compound; space group; case; method; remark; formation enthalpy [eV per atom]
CsScMnBr6; P312; -; r2SCAN; -; -1.89
SrHfP2O8; P-3; -; LDA; doubtful: it includes the strain energy of another functional's geometry; -3.17
Cu2GaAlS2Se2; C2; -; SCAN; doubtful: it includes the strain energy of another functional's geometry; -0.72
GeSn6C; Amm2; -; HSE06; doubtful: it includes the strain energy of another functional's geometry; 0.47
BaCuPb2; Cmcm; -; LDA; doubtful: it includes the strain energy of another functional's geometry; -0.33
La4PdO8; Cmmm; -; PBEsol; -; -2.73
NiMn2NbO6; P1; -; HSE06; -; -2.11
MnAuZn6; P4/mmm; ferromagnetic; r2SCAN; doubtful: it includes the strain energy of another functional's geometry; -0.10
Hf2ZrScNb4; Cm; -; PET-OMAD-S (machine-learned potential); -; 0.09
BaCaCu4O6; Pmm2; -; WC; doubtful: it includes the strain energy of another functional's geometry; -1.41
Mg3ZnSTe3; R3m; -; LDA; doubtful: it includes the strain energy of another functional's geometry; -0.84
Cs2ZrI3Cl3; Fmm2; -; HSE06; -; -1.82